Within r2SCAN, YPSe (Pnma) is found to have a computed band gap of 0.0 eV.
Within HSE06, H-LaBO₃ (P2₁/m) is found to have a computed band gap of 6.3 eV.
Within HSE06, TlSrBr₂Cl (Cmcm) is found to have a computed band gap of 4.6 eV.
Within HSE06, LaHBr2 (P63/mmc) is found to have a computed band gap of 4.9 eV.